First-principles data

unmodified ruthenium (0001), ordered monolayer of the carboxylic acid C19H38O2 (R-COOH → RCOO* + ½ H2, R = octadecyl), 5.29 molecules per square nanometre, with 1 in the computational cell | BEEF-vdW on rev-vdW-DF2 geometries (remark: this kind of calculation missed its lab check; such changes were mostly too negative) | change in work function on coating -1.61 eV
Ge(100)-(2×1), with one OH and one H on each dimer, and every OH on the same side of the row, surface O atom (bonded to H, and to B of the adsorbate; donating an H bond to O; 0.5 Å above the adsorbate-free surface's top heavy atom) beside reacted BCl3 (split into BCl2HO (with OH from the slab, with no bond to the surface) and Cl (on Ge)), coverage 0.78 per nm² | r²SCAN+rVV10 (remark: other products may be lower) | bond length O-H 0.99 Å | bond length O-B (to the adsorbate) 1.33 Å | hydrogen-bond length from H to its acceptor (donated to O) 1.63 Å
H-decorated O vacancy near the interface of amorphous Al2O3 on amorphous InGaZnO4, 1.2 Å into the a-Al2O3 from interface 1 | HISS (remark: one site in one model; the defect moves or rebonds away from this site; a lower structure may be missing; the passivant doesn't stay bonded at the defect; includes a wider rearrangement of the stack; its depth differs with its charge; not checked against measurements) | binding energy (positive if bound) relative to a free H atom (charge +2 before and after) 0.98 eV | binding energy (positive if bound) relative to a free H atom (Fermi level at mid-gap of amorphous InGaZnO4) 4.17 eV | binding energy (positive if bound) relative to a free H atom (Fermi level at the CBM of amorphous InGaZnO4) 2.39 eV
hydroxylated α-cristobalite SiO2(101) (single silanols, 4.9 OH/nm²), band of the O-H stretch of hydrogen-bonded OH bonded to Ge (the higher in wavenumber of 2 such; one mode per cell) at the reacting site before the step Ge-O-H* + HfCl4 → Ge-O-HfCl3* + HCl (earlier: GeCl4 binds at O-H and loses Cl as HCl, then H2O replaces the grafted group's Cl with OH, releasing HCl (three times)), 1.6 nm² supercell | rev-vdW-DF2 (remark: such values missed their lab check in r2SCAN+rVV10) | harmonic wavenumber 3367 cm-1
volume diffusion of hydrogen in molybdenum | RPBE (remark: the same calculation in r2SCAN missed its lab check) | energy of the substitutional H above the most stable state of H there 1.80 eV | energy of the interstitial H above the most stable state of H there 0.00 eV
an extra Na atom in amorphous TiB2, relaxed from the largest voids, mean over sites | r2SCAN (remark: not checked against measurements; a learned potential made the glass; an estimate, as the glass settled further at some sites; the glass settled further at some sites) | solution energy (against bulk Na) 1.19 eV
bare rutile SnO2(110), ordered monolayer of the carboxylic acid C13H26O2 (R-COOH → RCOO* + H*, R = dodecyl, H* on a surface anion), 2.33 molecules per nm², 1 per cell | optB88-vdW on rev-vdW-DF2 geometries (remark: not checked against measurements; sensitive to the slab's thickness) | reaction energy per molecule (from the uncoated surface and the gas, negative if favourable) -3.87 eV
bare GaAs(110), etch step CH3Cl(g) → CH3 (on 1 As) + Cl (on 1 Ga) (CH3Cl breaking its C-Cl bond), 1.35 nm² cell | r²SCAN+rVV10 | Cl-C distance at the transition state (a bond that the reaction breaks) 2.17 Å | lower bound on the transition state's imaginary frequency 419 cm-1
adsorbed B atom on ScSi(010) with Sc termination, c shortest, b longest, 1.7 B atoms per nm², ground-state site | rev-vdW-DF2 (remark: this method missed its lab check on pure metals) | adsorption energy (B taken from gaseous BH3 minus 3/2 H2, negative if exothermic) 0.62 eV
single Zr atom adsorbed at an A-type, square-microfaceted step of Rh(111) | r²SCAN+rVV10 (remark: this method missed its lab check on metal adatoms; the slab's magnetism may be an artefact) | adsorption energy at the step's foot, from the free atom (negative if bound) -8.588 eV
AlN, Be–Ti complex (Be_Al–Ti_Al), charge -1, spin 1/2, about Cs symmetry, nucleus: Ti with 5 N at 1.91 to 2.74 Å, part of the defect and with the most spin | DD-PBE0 on HSE06 geometries | net spin on the atom (in its Voronoi cell) 0.873 electrons
4H-SiC, C–Mg complex (C_Si–Mg_Si), 4H polytype, charge -2, C1 symmetry, local vibrational mode: the highest of 4, mostly of atoms other than the defect's C, in a phonon gap | r2SCAN | share of the mode's kinetic energy (on a C 1.66 Å from the defect's C) 0.38 | share of the mode's kinetic energy (on a nearby C) 0.12 | share of the mode's kinetic energy (on a C 1.70 Å from the defect's C) 0.07 | share of the mode's kinetic energy (on the defect's C) 0.06 | share of the mode's kinetic energy (on a C 1.71 Å from the defect's C) 0.05
La,Si-codoped polar orthorhombic (Pca2_1) HfO2 with La on 12.5% and Si on 6.25% of the cation sites and compensating vacancies on 3.12% of the O sites, σ = 0, single SQS configuration, Hf26La4Si2O62 | r²SCAN+rVV10 (remark: not checked against measurements) | lattice constant a 5.260 Å | lattice constant b 5.105 Å | lattice constant c 5.125 Å
gaseous Te(OH)(OtBu)⁺, doublet, cation of: (tert-butoxo)(hydroxo)tellurium | ωB97X-D3(BJ) | shortest Te-O distance (center to ligand) 1.865 Å | longest Te-O distance (center to ligand) 1.878 Å | O-Te-O angle 94 degrees
6L WSe2 stacked AbA CaC AbA CaC AbA BcB, sites labeled bottom to top, uppercase for anions and lowercase for cations | LDA (remark: not checked against measurements) | valence band maximum relative to the vacuum above -5.145 eV | conduction band minimum relative to the vacuum above -4.193 eV
amorphous-phase In2O3, O atom (bonded to 3 In; 3.31 Å from the defect) (the higher in coupling of 2 such) at interstitial H (charge +1; as a hydroxyl; nearest metals In at 2.7 Å, In at 2.7 Å, In at 2.7 Å, In at 3.2 Å and In at 3.8 Å) | r2SCAN (remark: such values missed their lab check; a learned potential made the glass; the structure isn't a minimum in HSE06) | quadrupole coupling C_Q of ¹⁷O 4.99 MHz | field-gradient asymmetry η 0.13
H-terminated Si(100)-(2×1) (one H per dimer atom), C atom (in C7H10Ru; bonded to H, 2 C and Ru; one of 4 alike) of the adsorbed product of the step Si-H* + Ru(EtCp)(dmpd) → Si-Ru(EtCp)* + Hdmpd (dmpd = 2,4-dimethylpentadienyl), coverage 0.85 × 10¹⁴ cm⁻² | r²SCAN ΔSCF on r²SCAN+rVV10 geometries (remark: not checked against measurements; the product may have lower forms) | core-level C 1s binding-energy shift (relative to C bonded to H, 2 C and Ru in gaseous Ru(EtCp)(dmpd), C-C 1.43 Å, C-Ru 2.22 Å) -0.08 eV | initial-state part of the C 1s shift (relative to C bonded to H, 2 C and Ru in gaseous Ru(EtCp)(dmpd), C-C 1.43 Å, C-Ru 2.22 Å) 1.34 eV | final-state (screening) part of the C 1s shift (relative to C bonded to H, 2 C and Ru in gaseous Ru(EtCp)(dmpd), C-C 1.43 Å, C-Ru 2.22 Å) -1.42 eV
monoclinic ZrO2, interstitial N atom, μ_tot(q = -2) = 1 μB, μ_tot(q = -3) = 0 μB | HISS + one-dimensional multiphonon theory with HSE06 coupling (remark: one charge is never the lowest (negative U); the carrier changes its orbital on the way; other routes probably dominate; such values missed their lab check badly, and real capture can be far faster) | direct multiphonon capture cross-section at 300 K (electron capture at charge -2) 1.8e-22 cm²
MeOH adsorbed on amorphous Si3N4 with 4.3 F and 4.3 NH per nm², molecular adsorption, coverage 0.86 nm⁻² | ωB97M-V//r²SCAN+rVV10 (remark: not checked against measurements; one small patch, and a learned potential made the glass; the surface is metastable, as it has a lower form) | adsorption energy (negative if bound) -0.65 eV
amorphous Al2O3 between Mo(110) electrodes with 6.2 more O per nm², O atom (bonded to 2 Al at 1.72 to 1.88 Å and 1 Y at 2.17 Å; bonded to the added Y; 3.4 Å into the amorphous Al2O3 from the electrode's outer plane) at Y on Al's site (2.4 Å into the amorphous Al2O3 from the electrode's outer plane) in a stack | LAK ΔSCF on r²SCAN geometries (remark: atoms' shifts narrowly missed their lab check; one small model of the interface; the stack has a lower, rebuilt form; the oxide's binding energies are probably too high) | core-level O 1s binding energy (from the Fermi level, calibrated to one measured line) 530.92 eV
F_S in freestanding 1L MoS2 (2H phase, biaxial strain ε = −2%) | HSE06 (remark: a lower bound, as the guest's own compounds aren't counted; not checked against measurements) | formation energy when neutral (Mo-rich, with F from F2 gas) -1.86 eV | formation energy when neutral (S-rich, with F from F2 gas) -0.42 eV
bare amorphous Al2O3, etch step *AlCl + HCl(g) → *AlCl-Cl + H (on 1 Cl) (HCl splitting its H-Cl bond; once the site has reacted with 1 HCl), at a site with one Al that starts bonded to O at 1.71, O at 1.79, O at 1.82 and Cl at 2.11 Å, 1.11 nm² cell | r²SCAN+rVV10 (remark: one patch of a glass that a learned potential made; charges from the smooth valence density) | total Bader charge of the atoms that came from the gas (at the transition state) -0.11 e
single Ni atom adsorbed on Pd(100) | RPBE (remark: the same calculation in r2SCAN+rVV10 missed its lab check on barriers; the slab's magnetism may be an artefact) | hopping diffusion barrier in the easiest direction 0.826 eV | barrier for exchange with a surface atom 0.557 eV
amorphous Ga-Zn oxide (Ga:Zn = 2:1), O atom (neighbours Ga at 1.87 Å (which has 4 O), Ga at 1.90 Å (5 O), Ga at 1.91 Å (3 O); 4.31 Å from the defect) at an O vacancy holding one H (charge 0; as H on metal; the missing O was bonded to 2 Ga and 2 Zn; nearest metals Zn at 1.9 Å, Ga at 2.0 Å, Zn at 2.4 Å, Ga at 2.4 Å and Zn at 3.4 Å) | r2SCAN (remark: not checked against measurements; a learned potential made the glass; it may ionize in a larger cell; this form is never the stable one in HSE06) | isotropic ¹⁷O hyperfine coupling -128 MHz | principal ¹⁷O hyperfine value (smallest in size) -114 MHz | principal ¹⁷O hyperfine value (middle in size) -114 MHz | principal ¹⁷O hyperfine value (largest in size) -157 MHz